the RuNi<sub>2</sub>Cu(11-20) surface in #160 (d<sub>slab</sub> = 6.4 Å) was studied in BLYP (remark: doubtful: it includes the strain energy of another functional's geometry), where its surface energy equals 1.7 J/m².

Within MACE-MPA-0 (machine-learned potential), the PtCu<sub>5</sub>Zn<sub>6</sub>(001) surface in #71 (d<sub>slab</sub> = 5.7 Å) is found to have a surface energy of 1.2 J/m².

The (101) surface of TaNb2O6 in P42/mnm (8.6 Å film) was studied in SevenNet-0 (machine-learned potential), where its surface energy equals 1.0 J/m².

The (110) surface of Hf5Co4Zn in P4/mmm (4.4 Å film) was studied in HISS (remark: doubtful: it includes the strain energy of another functional's geometry), where its surface energy equals 2.3 J/m².

Within r²SCAN, the Pd<sub>3</sub>S<sub>2</sub>(10-11) surface in #155 (d<sub>slab</sub> = 17.5 Å) is found to have a surface energy of 0.6 J/m².

the FeB-type ZrGe(001) surface (d<sub>slab</sub> = 10.7 Å) was studied in PET-MAD-S 1.6 (machine-learned potential), where its surface energy equals 1.4 J/m².

the BaIrNiSi<sub>2</sub>(100) surface in #119 (d<sub>slab</sub> = 6.0 Å) was studied in HSE06 (remark: doubtful: it includes the strain energy of another functional's geometry), where its surface energy equals 1.2 J/m².

Within r²SCAN, the LaRuSbO<sub>6</sub>(11-20) surface in #149 (d<sub>slab</sub> = 7.9 Å) is found to have a surface energy of 1.3 J/m².

the TiTa<sub>2</sub>W<sub>2</sub>Mo<sub>4</sub>(100) surface in #12 (d<sub>slab</sub> = 19.2 Å) was studied in HISS (remark: doubtful: it includes the strain energy of another functional's geometry), where its surface energy equals 3.6 J/m².

Within LDA, the (100) surface of Co2AgCu in I4/mmm (8.9 Å film) (remark: doubtful: it includes the strain energy of another functional's geometry) is found to have a surface energy of 2.1 J/m².

Within PBEsol, the full-Heusler TiRu<sub>2</sub>Ge(110) surface (d<sub>slab</sub> = 4.3 Å) is found to have a surface energy of 2.4 J/m².

Within r²SCAN, the W<sub>4</sub>Mo<sub>2</sub>C<sub>3</sub>(010) surface in #8 (d<sub>slab</sub> = 18.0 Å) is found to have a surface energy of 3.2 J/m².

the Ca<sub>2</sub>PtAu(010) surface in #38 (d<sub>slab</sub> = 7.8 Å) was studied in r2SCAN+D3(BJ)-ATM, where its surface energy equals 1.1 J/m².

the RhNbO<sub>4</sub>(001) surface in #13 (d<sub>slab</sub> = 7.7 Å) was studied in vdW-DF-cx (remark: doubtful: it includes the strain energy of another functional's geometry), where its surface energy equals 1.8 J/m².

Within SG4, the RuIrCu(101) surface in #129 (d<sub>slab</sub> = 10.4 Å) (remark: doubtful: it includes the strain energy of another functional's geometry) is found to have a surface energy of 2.9 J/m².

Within r²SCAN, the WMo<sub>2</sub>Ge<sub>6</sub>(100) surface in #69 (d<sub>slab</sub> = 9.3 Å) is found to have a surface energy of 1.8 J/m².

Within r²SCAN, the (010) surface of RbC in Pnma (9.4 Å film) (remark: doubtful: it includes the strain energy of another functional's geometry) is found to have a surface energy of 0.3 J/m².

The (110) surface of Ni2CuAl3 in P4/mmm (8.2 Å film) was studied in r²SCAN, where its surface energy equals 1.6 J/m².

Within TM, the Ti<sub>5</sub>CN<sub>4</sub>(110) surface in #139 (d<sub>slab</sub> = 6.3 Å) (remark: doubtful: it includes the strain energy of another functional's geometry) is found to have a surface energy of 1.7 J/m².

the Cd<sub>2</sub>ZnSeTe<sub>2</sub>(010) surface in #8 (d<sub>slab</sub> = 8.8 Å) was studied in r2SCAN-L (remark: doubtful: it includes the strain energy of another functional's geometry), where its surface energy equals 0.3 J/m².

the Mo<sub>2</sub>CSi(11-20) surface in #187 (d<sub>slab</sub> = 5.9 Å) was studied in HSE06 (remark: doubtful: it includes the strain energy of another functional's geometry), where its surface energy equals 2.5 J/m².

Within r2SCAN+SOC, the (100) surface of LaRuSn3 in I4mm (4.7 Å film) is found to have a surface energy of 0.9 J/m².

the HfPt<sub>2</sub>Si<sub>2</sub>(100) surface in #139 (d<sub>slab</sub> = 3.9 Å) was studied in vdW-DF-C09 (remark: doubtful: it includes the strain energy of another functional's geometry), where its surface energy equals 1.9 J/m².

Within MEAM (force field), the (0001) surface of Co3Ni in P63/mmc (7.9 Å film) is found to have a surface energy of 1.8 J/m².